First-principles data

Calculations on Be-for-Ti substitution in amorphous Ru$_{50}$Ti$_{50}$ (site-averaged) with PBEsol on r2SCAN geometries (remark: not checked against measurements; a learned potential made the glass; only 1 site gave a value; sites were chosen for an easy hop of the host's atom) yield a binding energy of the solute–V_Ti pair at neighbouring sites (positive = bound) of 0.23 eV and a migration barrier into a neighboring Ti vacancy of 0.90 eV.